Crystal; Symmetry; Case; Method; Remark; Result
α-arsenic telluride; C2/m; cobalt substitutional on arsenic, Wyckoff letter i, multiplicity 4, first shell of 6 Te, mean neighbour distance 2.88 Å, atoms exchanged with the pure elements; HSE06; "a hybrid suits this metal reservoir poorly; not checked against measurements"; "defect formation energy at mid-gap -0.62 eV; defect charge state q (E_F at midgap) -1 e; formation energy E_f of the defect with charge 0 for a Fermi level at the top of the valence band -0.43 eV; formation energy E_f of the defect with charge -1 for a Fermi level at the top of the valence band -0.25 eV"
α-cristobalite SiO₂ (101) with silanol number α_OH = 4.9 nm⁻² (single silanols); -; "C atom (in C13H17HfO; bonded to H, 2 C and Hf; one of 8 alike) of the adsorbed product of the step O-H* + Hf(MeCp)2Me(OMe) → O-Hf(MeCp)2(OMe)* + CH4, adsorbed at a surface density of 0.61 × 10¹⁴ per cm²"; r2SCAN ΔSCF on r2SCAN+rVV10 geometries; "not checked against measurements; the product may have lower forms"; "core-level C 1s binding-energy shift (relative to C bonded to H, 2 C and Hf in gaseous Hf(MeCp)2Me(OMe), a mean over 4 such atoms) 0.35 eV; initial-state part of the C 1s shift (relative to C bonded to H, 2 C and Hf in gaseous Hf(MeCp)2Me(OMe), a mean over 4 such atoms) 0.89 eV; final-state (screening) part of the C 1s shift (relative to C bonded to H, 2 C and Hf in gaseous Hf(MeCp)2Me(OMe), a mean over 4 such atoms) -0.54 eV"
amorphous 2:1:2 indium-gallium-zinc oxide; -; "O atom (bonded to 2 In, 1 Ga and 1 Zn; 3.99 Å from the defect) at interstitial H (charge +1; as a hydroxyl; nearest metals Zn at 2.5 Å, In at 2.6 Å, In at 2.7 Å, Zn at 2.9 Å and In at 3.1 Å)"; LAK on r2SCAN geometries; "such values missed their lab check; a learned potential made the glass"; ¹⁷O QCC (C_Q) -1.62 MHz
amorphous SnO₂ network; -; reaction Sn-O + NH3 → Sn-NH2 + H-O of one molecule with one Sn-O bond, for one 2.12 Å Sn–O linkage taken as typical, its attacked Sn having 6 bonds to O and its outgoing O bridging 4 Sn at 95°, 100° and 117° to the linkage; r2SCAN on r2SCAN+rVV10 geometries; "the same calculation in r2SCAN+rVV10 missed its lab check on reaction energies; a learned potential made the glass; other bonds change too; the search is unsure in glasses with a metal"; ΔE_r with respect to the isolated gas molecule and the empty glass host (exothermic if < 0) 2.38 eV
W_3 on hydroxylated monoclinic HfO₂(1̄11), terminal OH density 2.3 nm⁻², bridging OH density 2.3 nm⁻²; -; lowest total energy among the structures sampled, no cluster-surface reaction; rev-vdW-DF2; "the same calculation in r2SCAN+rVV10 missed its lab check; rests on an intact structure that is metastable against reacting with the surface"; "E_b = [n E_adatom/slab − E_cluster/slab − (n − 1) E_slab]/n 2.27 eV; dissociation energy for loss of one atom as an isolated adatom 3.86 eV; E/atom above the bulk metal 3.77 eV; mean adsorption energy per atom relative to free atoms (positive = exothermic) 4.96 eV"
reactant complex of the gas-phase reaction Hf(CH3)2Cp2 + Si(OH)(OSiH3)3 → Hf(CH3)2Cp(OH) + Si(OSiH3)3(cyclo[CHCHCHCHCH]); -; "singlet; second reactant: a molecular model of a lone silanol; surface modeled: silica"; ωB97X-D3(BJ); -; "Si–C distance (bond formed in the reaction) 3.83 Å; Mayer bond index of the Si-C bond that the reaction creates 0.00"
Fe_2 supported on CH₃-passivated Si(111), every top-layer Si atom capped by a single CH₃; -; lowest total energy among the structures sampled, no cluster-surface reaction; r2SCAN+rVV10; "this method missed its lab check; may include a change of the surface itself; an atom lies within the surface; the lowest form lies wholly beneath the top layer; the flat form isn't level"; "E_b = [n E_adatom/slab − E_cluster/slab − (n − 1) E_slab]/n 0.10 eV; dissociation energy for loss of one atom as an isolated adatom 0.21 eV"
S_Si associated with H near the HfO₂/SiO₂/Si₀.₇₅Ge₀.₂₅(001) interface, Si₀.₇₅Ge₀.₂₅ strained to Si; -; interface 1 (upper (001) face of Si₀.₇₅Ge₀.₂₅ under SiO₂), 2.5 Å into Si₀.₇₅Ge₀.₂₅; HSE06; "one site in one model; includes a wider rearrangement of the stack; not checked against measurements"; passivation reaction energy E_r (products minus reactants) using H₂ molecules as the reference, with the Fermi level halfway between the Si₀.₇₅Ge₀.₂₅ band edges -0.53 eV
Ag(111) (clean surface); -; ordered monolayer of the alcohol C8H18O (R-OH → RO* + ½ H2, R = octyl); BEEF-vdW on rev-vdW-DF2 geometries; this kind of calculation missed its lab check; optimal packing density among 3.97, 4.63 and 5.56 (lowest energy per molecule) 4.63 molecules/nm²
gaseous SbO(OH); -; name: hydroxooxoantimony; G0W0@ωB97X-D3(BJ)//ωB97X-D3(BJ); -; ionization energy of occupied level 1, counted from the highest, degenerate levels grouped 10.3 eV
cubic yttrium oxide; Ia3̄; hydrogen interstitial defect neighboring a hydrogen interstitial defect, defect charge 0, C1 point symmetry; RPBE at r2SCAN's lattice; the structure may be metastable in r2SCAN; "defect bond length d_H-O (shortest) 0.990 Å; H···O separation from the defect's H nearest O to the nearest acceptor it faces 1.966 Å; defect bond length d_H-Y (shortest) 2.193 Å"
amorphous In-Zn-O with In:Zn = 1:3; -; O atom (bonded to 3 In and 1 Zn at 1.95 to 2.31 Å), pristine, quenched model 7; r2SCAN with semicore states; "such values missed their lab check; a learned potential made the glass"; ¹⁷O QCC (C_Q) 2.45 MHz
CH₃OH(ads) → CH₃O(ads) + H(ads) on Ru(0001) at a PF₃ precoverage of 2.9 nm⁻²; -; periodic surface cell of 1.02 square nanometres; harmonic transition-state theory on RPBE//rev-vdW-DF2; any barrier to entering the layer is left out; base-10 logarithm of the reaction probability per incident gas molecule at 300 °C, if not blocked by the layer -9.5
a shorted capacitor of polar (Pca21) Hf0.5Zr0.5O2 (001) between W(110) electrodes; -; 8 cation planes thick, ordered alloy, bcc W strained to fit the film, abrupt single-domain model, polarization counted from cubic fluorite, with 1/2 O added and 1/2 H added for each outermost cation at its top interface, polarized toward the top interface; PBEsol on r2SCAN+rVV10 geometries; not checked against measurements; n-type Schottky barrier shift at the top interface with respect to the stoichiometric case -0.30 eV
substitution of C₂H₃N₃ for H₂O in aqueous [Cd(C₂H₃N₃)(H₂O)₅]²⁺ to form [Cd(C₂H₃N₃)₂(H₂O)₄]²⁺; -; ligand, in any protonation state: 1,2,4-triazole; ωB97M-V/C-PCM//B3LYP-D4 with no outer waters; the same calculation in ωB97M-V/SMD missed its lab check; log10 K_assoc at T = 25 °C 1.6
Ag at the coherent Ir(111)/Ru(0001) interface; -; 1 solute per 0.77 nm², 1:1 surface unit cell match, twist angle 0°, Ru strain 0.5% and 0.5%; RPBE; "the same calculation in r2SCAN missed its lab check; an idealized interface, with no sites tried inside the Ru; the conductor would break within itself first"; solute-induced change in the work of separation per solute atom in the Rice-Wang model, solute on the Ru side after fracture (negative = embrittling) -1.56 eV
intermediate of the gas-phase ligand exchange Al(CH3)2Cl + Al(N(CH3)2)3 → Al(N(CH3)2)(CH3)Cl + Al(N(CH3)2)2(CH3); -; on the singlet surface, new bonds made with the old ones still present; ωB97X-D3(BJ); -; "r_Al–C (bond cleaved in the reaction) 2.10 Å; Al-C Mayer bond order (bond broken by the reaction) 0.62; r_Al–N (bond cleaved in the reaction) 1.96 Å; Al-N Mayer bond order (bond broken by the reaction) 0.64; Al–N distance (bond formed in the reaction) 1.92 Å; Mayer bond index of the Al-N bond that the reaction creates 0.67"
cyclopentadienyl tris(dimethylamido)zirconium on clean Pd(111); -; molecularly adsorbed at 0.95 per nm²; vdW-DF2; may include a relaxation of the slab itself; d_min(N_ads-Pd_surf) 2.29 Å
a-InGaZnO₄ surface at a coverage of 6.9 OH/nm²; -; "band of the Ga-O stretch of O bonded to Ga and Si (mixed with the symmetric Si-C stretch of CH3 bonded to Si; Si-O stretch of O bonded to Ga and Si; one mode per cell) at the reacting site before the step O-H* + O-SiMe2(NMe2)* → (O)2SiMe2* + HNMe2 (earlier: SiMe2(NMe2)2 binds at O-H and loses NMe2 as HNMe2), slab model with a cell area of 1.2 nm²"; PBEsol; "such values missed their lab check in r2SCAN+rVV10; one small patch, and a learned potential made the glass"; harmonic wavenumber 480 cm⁻¹
HfZrO₄ (HZO); Pc; fluorine substitutional on oxygen neighboring a lanthanum substitutional on hafnium, polar orthorhombic phase, Hf and Zr in alternate (001) planes, charge -1, spin 1/2, on the O site with 1 Hf and 2 Zr at a mean 2.11 Å, about C1 symmetry, nucleus: Zr with 6 O at 2.10 to 2.40 Å and 1 F at 2.16 Å, with the most spin; DD-PBE0 on HSE06 geometries; -; net spin within the atom's Voronoi cell 0.413 electrons
amorphous In-Ga oxide (In:Ga = 1:2); -; O atom (bonded to 1 In and 2 Ga at 1.86 to 2.32 Å), defect-free, quenched sample 7; LAK on r2SCAN geometries; "such values missed their lab check; a learned potential made the glass; the sign means little, as η is near 1"; ¹⁷O QCC (C_Q) -3.82 MHz
4H-silicon carbide; P6₃mc; scandium substitutional on silicon neighboring the carbon self-interstitial, k-type Si site, M = 1 μB (q = 0), M = 0 μB (q = -1), metastable structure at q = -1; r2SCAN + one-dimensional multiphonon theory with HSE06 coupling; such values missed their lab check badly, and real capture can be far faster; direct NMP electron capture cross section, 300 K, charge state 0 1.5e-15 cm²
H₂O* → OH* + H* on Ir(211) precovered with 1.6 hfac nm⁻²; -; 1.82 nm² cell, hfac: hexafluoroacetylacetonate; harmonic transition-state theory on r2SCAN+rVV10//rev-vdW-DF2; "the same calculation in rev-vdW-DF2 missed its lab check on clean surfaces' barriers; any barrier to entering the layer is left out"; base-10 logarithm of the reaction probability per incident gas molecule at 300 °C, if not blocked by the layer -0.2
amorphous GeSe₂ network; -; reaction Ge-Se + NH3 → Ge-NH2 + H-Se of one molecule with one Ge-Se bond, one site chosen for a low-lying TS, d(Ge–Se) = 2.37 Å, ∠Ge–Se–Ge = 101°, 4 Se on the attacked Ge, 2 Ge on the leaving Se; r2SCAN+rVV10; "barely checked against measurements; a learned potential made the glass; probably about 0.2 eV too low, to judge by coupled cluster on molecules; a higher saddle may lie on the way"; "transition-state energy relative to the gas-phase molecule and pristine glass 0.34 eV; activation barrier ΔE‡ referenced to the molecule's most stable precursor state at the bond 0.75 eV"
wurtzite AlN; P63mc; As on Al's site, net spin 1 μB at charge +1 and 0 μB at charge 0; HSE06; "one charge is never the lowest (negative U); one vibration describes it poorly; such barriers missed their lab check, and real ones can be far lower"; "classical barrier to electron trapping by the defect in charge state +1, from configuration-coordinate curves 1.53 eV; ΔE_b for e⁻ capture (Marcus), initial charge state +1 0.26 eV; classical thermal barrier for hole capture from the 1D configuration-coordinate model, starting charge state 0 1.02 eV; nonradiative hole capture barrier in the Marcus approximation, charge state 0 before capture 0.39 eV"
MgO; Fm-3m; F on O's site next to Sc on Mg's site, charge 0, spin 1, about Cs symmetry, nucleus: Sc with 5 O at 2.19 to 2.26 Å and 1 F at 2.34 Å, part of the defect and with the most spin; DD-PBE0 on HSE06 geometries; "not checked against measurements; the ground state is unsure"; nuclear quadrupole coupling constant of ⁴⁵Sc 15.0 MHz
nitrided SiO₂ on the 4H-SiC{0001} faces; -; "N atom (bonded to 4 Si at 1.80 to 1.92 Å; 4.2 Å from the defect's centre; 1.0 Å into the amorphous SiO2 from the interface at the Si face (0001) of 4H-SiC) at an O vacancy (charge +2; 3.9 Å into the amorphous SiO2 from the interface at the Si face (0001) of 4H-SiC) in a stack"; HSE06; one small model of the interface; ground-state IAO charge of N -1.06 e
amorphous In-Ga-Zn oxide (In:Ga:Zn = 2:1:3); -; "O atom (bonded to 4 In; 3.93 Å from the defect) at an O vacancy with one H 2.6 Å away (charge -1; as H on metal; the missing O was bonded to 3 In and 1 Zn; the metals nearest to the vacant site are In at 1.8 Å, Zn at 2.3 Å, In at 2.3 Å, In at 2.6 Å and Zn at 2.8 Å)"; r²SCAN; "not checked against measurements; a learned potential made the glass; it may ionize in a larger cell; metals trap two of the electrons, and in HSE06 such forms are almost never as stable as charge +1; without the cell's charged background, about 0.2 eV higher per unit of positive charge; with the core hole its sign may differ"; "initial-state O 1s core-level binding energy shift relative to the O average in the defect-free film -0.19 eV; O 1s binding energy shift without final-state effects, relative to the same atom in the absence of the defect -0.24 eV"
thermal ALD of CuAl on Al/Cu-terminated η2-CuAl(001) (axes b < c < a) from Cu(P(CH3)3)(acac), then AlH3(N(CH3)3); -; doses: 10 Pa for 2 s then 100 Pa for 10 s, with 5 s purges, acac: acetylacetonate; a mean-field microkinetic model on RPBE//rev-vdW-DF2 (worse than guessing on published processes); "this model missed its lab check; growth from the precursor alone may be false; the model has no sink for the precursor's carbon, so any that stays limits growth; saturation is unsure, as dense layers rebuild the surface; the cycles deposit an excess of the co-reactant's metal, with solid Al2O3 favoured; the co-reactant alone keeps depositing its own metal"; "net Al growth per cycle at 100 °C 1300 atoms/nm²; net Cu growth per cycle at 100 °C 0.018 atoms/nm²; net Al growth per cycle at 200 °C 130000 atoms/nm²; net Cu growth per cycle at 200 °C 0.092 atoms/nm²"
cubic diamond (carbon); -; vanadium at a substitutional site, net magnetization 0 μB (q = +1), 1 μB (q = 0); DD-r2SCAN; -; "ΔQ (+1/0) 4.00 amu^½ Å; maximum ionic displacement between the +1 and 0 charge states 0.52 Å"
the reaction 5 ScCp3(g) + 3 SiCl4(g) + 27/2 H2(g) → Sc5Si3(s) + 15 CpH(g) + 12 HCl(g); -; -; ωB97M(2) with measured sublimation enthalpies and rev-vdW-DF2's formation energy of the solid; the same calculation in ωB97M-V missed its lab check; reaction enthalpy at 298 K 20.09 eV
amorphous In-Zn oxide (In:Zn = 1:5); -; "O atom (bonded to 4 Zn; 2.90 Å from the defect) at an O vacancy (charge 0; the missing O was bonded to 1 In and 3 Zn; nearest metals Zn at 1.7 Å, Zn at 1.9 Å, Zn at 2.0 Å, In at 2.6 Å and Zn at 3.1 Å)"; LAK on r2SCAN geometries; "such values missed their lab check; a learned potential made the glass; it may ionize in a larger cell"; ¹⁷O QCC (C_Q) 2.76 MHz